First-principles data

Within DFT-r2SCAN, MgThN2 [Pnma] is found to have a shear modulus of 82.1 GPa and a modulus of elasticity of 210 GPa.